Formula	Symmetry	Case	Theory	Result
YCo4Ga	Cmmm	-	revTPSS	density ρ 7.85 g/cc; electronic DOS g(E_F) 1.05 per eV per atom
HfGe	Cmcm	-	r2SCAN	volume per atom 18.1 Å³ per atom
Hf5CuSb3	P63/mcm	spin-orbit: if heavy	Ziman's formula (on r2SCAN's electron-phonon coupling, with PBEsol's spin-orbit correction)	phonon-limited TCR at room temperature (r2SCAN, including any SOC correction) 0.349 % per K
MnGe(BO3)2	R-3	temperature: 300	r2SCAN+U	four-phonon contribution to the total scattering rate of heat-carrying phonons at room temperature (BTE, r2SCAN+U) 4.6 %; MFP above which phonons contribute half of κ_L at room temperature from the Boltzmann transport equation with r²SCAN+U 44.5 nm
AgTe3	Im-3m	-	r2SCAN+rVV10	a-axis plasma frequency 6.75 eV; plasma energy along the b direction 6.75 eV; c-axis plasma frequency 6.75 eV; ħω_p (largest principal component) 6.75 eV
Sr2LuTaN4 (1 0 -1)	P2/c	-	r2SCAN	ionization potential 3.01 eV
Cd3Sb2O8	C2/c	-	r2SCAN	volume per atom 13.0 Å³ per atom
YO	Fm-3m	-	r2SCAN	volume per atom 13.8 Å³ per atom
Cs2(NO3)Cl	Pnma	-	r2SCAN	electronic part of the relative permittivity at the r²SCAN level 2.45
Mg3Cd5Sb8	P1	temperature: 900, bands: hse06, carriers: holes, doping: 19	perturbation theory (r2SCAN)	high-frequency dielectric constant used as input to AMSET 16.6
SrTa2N4	P21	gap: G0W0, wavelength: 193, period: 100, width: 30, height: 150	Meep, on r2SCAN with the gap of G₀W₀@r2SCAN	extinction ratio of the wire-grid polariser at a wavelength of 193 nm 48.3 dB; WGP transmission T (λ = 193 nm) 27 %
TlIn2P3S12	C2	-	r2SCAN+rVV10	shear modulus μ 14 GPa; elastic modulus 35 GPa
PbMnGeO5	Pbam	-	r2SCAN+U	calculated energy band gap 0.28 eV
MnTcN	P63mc	-	r2SCAN	magnetization M 0.00 μB per atom
Ag6GeO4(SO4)	I41/amd	-	r2SCAN	bulk modulus K 80 GPa
cubic perovskite BaMoO3	-	-	r2SCAN	mean absorption cross section per unit volume of a small sphere in water at wavelengths from 700 to 1350 nm 12.8 μm² per μm³; mean absorption cross section per unit volume of a small sphere in water at wavelengths from 400 to 700 nm 28.1 μm² per μm³
Li3Pd2H7	I4/mmm	-	r2SCAN	shear modulus μ 35 GPa; elastic modulus 91 GPa
La5Sn2O12 (1 1 1)	C2/m	-	r2SCAN	E_surf 0.88 J/m²
K3V4O10(BO3)	P3	-	HSEsol	calculated energy band gap 3.61 eV
K3CuO2F2	Immm	-	r2SCAN+rVV10	volume per atom 17.1 Å³ per atom
ZrTeSe2	Pmn21	-	r2SCAN+rVV10	magnetization M 0.00 μB per atom
Ba7(O2)8	I4/mmm	-	r2SCAN+rVV10	shear modulus μ 27 GPa; elastic modulus 72 GPa
KSb	Pnma	-	r2SCAN	magnetization M 0.00 μB per atom
Nb5NiAl2	I4/mcm	spin-orbit: if heavy	r2SCAN with the coupling to phonons	r2SCAN electronic specific heat coefficient γ, including any spin-orbit correction 19.37 mJ/(mol K²)
Cs2W3Mo3Te3Se3	P-6	-	r2SCAN+rVV10	elastic modulus 43 GPa
LiTaW2ON4	P-6c2	temperature: 300	Boltzmann equation in r2SCAN	mean relative phonon linewidth at room temperature (r2SCAN) 1.6 %
Cs6TlGaSb4	P21/m	-	r2SCAN	magnetization M 0.00 μB per atom
LiAlGeSi6As2	P3m1	-	r2SCAN	volume per atom 21.0 Å³ per atom
Li2PdSi	F-43m	-	r2SCAN	calculated energy band gap 0.00 eV
BaMgSn2O6	C2/m	temperature: 300, mass of: Sn, mass: 195.0	Boltzmann equation in the hybrid HSE06, with Sn's mass set to 195	coherence fraction κ_C/κ_L at room temperature (HSE06 phonon BTE, one element's mass changed) 3.90 %; proportion of heat-carrying phonon scattering due to 4-phonon interactions at room temperature (Peierls-Boltzmann equation, HSE06 hybrid functional, one element assigned a different mass) 6.5 %; phonon mean free path at 50% cumulative lattice thermal conductivity at room temperature (BTE, HSE06, one element's mass changed) 22.6 nm; a-axis phonon thermal conductivity κ_ph at room temperature from HSE06 Boltzmann transport with one element's mass artificially changed 5.67 W m⁻¹ K⁻¹; b-axis lattice thermal conductivity κ_lat at room temperature with mass substitution on one element (HSE06, phonon BTE) 5.52 W m⁻¹ K⁻¹; lattice thermal conductivity along the c axis at room temperature (BTE, HSE06) with the atomic mass of one element altered 3.53 W m⁻¹ K⁻¹
LaC2 (0 1 1)	Immm	-	r2SCAN+rVV10	E_surf 1.18 J/m²
NaNbO3	Pc	-	PBEsol	shear modulus μ 51 GPa; elastic modulus 131 GPa